Computed values

compound; method; remark; result
hexagonal CdS(101̄0)/PbFCl-type BaHBr(101); r2SCAN+rVV10 with HSE06 band edges; -; "valence-band offset (CdS minus BaHBr) 0.555 eV; conduction-band offset (CdS minus BaHBr) -1.33 eV"
cubic OsSi(110)/orthorhombic PbZrO₃(100); r2SCAN+rVV10 with HSE06 band edges; -; "valence-band offset (OsSi minus PbZrO₃) 1.47 eV; conduction-band offset (OsSi minus PbZrO₃) -1.27 eV"
orthorhombic Sr₃Sn₂O₇(100)/cubic SrTiO₃(110), fit 2; r2SCAN+rVV10 with HSE06 band edges; -; "valence-band offset (Sr₃Sn₂O₇ minus SrTiO₃) -0.815 eV; conduction-band offset (Sr₃Sn₂O₇ minus SrTiO₃) -0.0203 eV"
tetragonal ZnGa₂S₄(100)/tetragonal WO₃(001); r2SCAN+rVV10 with HSE06 band edges; -; "valence-band offset (ZnGa₂S₄ minus WO₃) -0.612 eV; conduction-band offset (ZnGa₂S₄ minus WO₃) 1.30 eV"
P21/c NdSe2(100) on P63/mmc MoTe2(0001); r2SCAN+rVV10 with HSE06 band edges; 4f levels left out; "valence-band offset (NdSe₂ minus MoTe₂) -0.237 eV; conduction-band offset (NdSe₂ minus MoTe₂) -1.00 eV"
rock-salt MgO(100)/rhombohedral Bi₂Te₃(0001); r2SCAN+rVV10 with HSE06 band edges; -; "valence-band offset (MgO minus Bi₂Te₃) -1.34 eV; conduction-band offset (MgO minus Bi₂Te₃) 5.10 eV"
P41212 SiO2(001) on P-1 HfZrO4(001) [baddeleyite (001)], fit 2; r2SCAN+rVV10 with HSE06 band edges; -; "valence-band offset (SiO₂ minus HfZrO₄) -1.09 eV; conduction-band offset (SiO₂ minus HfZrO₄) 1.10 eV"
rhombohedral Bi₂Te₃(0001)/cubic TlBr(110), fit 2; r2SCAN+rVV10 with HSE06 band edges; -; "valence-band offset (Bi₂Te₃ minus TlBr) 0.459 eV; conduction-band offset (Bi₂Te₃ minus TlBr) -1.13 eV"
α-Cr₂O₃(0001)/rhombohedral Fe₂O₃(0001); r2SCAN+rVV10 with HSE06 band edges; -; "valence-band offset (Cr₂O₃ minus Fe₂O₃) 0.399 eV; conduction-band offset (Cr₂O₃ minus Fe₂O₃) 1.50 eV"
trigonal MgBe₂N₂(0001)/tetragonal HfO₂(001); r2SCAN+rVV10 with HSE06 band edges; -; "valence-band offset (MgBe₂N₂ minus HfO₂) 3.05 eV; conduction-band offset (MgBe₂N₂ minus HfO₂) 2.17 eV"
pyrochlore La₂Sn₂O₇(100)/cubic AlP(100); r2SCAN+rVV10 with HSE06 band edges; -; "valence-band offset (La₂Sn₂O₇ minus AlP) -2.83 eV; conduction-band offset (La₂Sn₂O₇ minus AlP) -0.651 eV"
cubic RbH(100)/cubic BaSnO₃(100), fit 2; r2SCAN+rVV10 with HSE06 band edges; -; "valence-band offset (RbH minus BaSnO₃) -0.0562 eV; conduction-band offset (RbH minus BaSnO₃) 1.26 eV"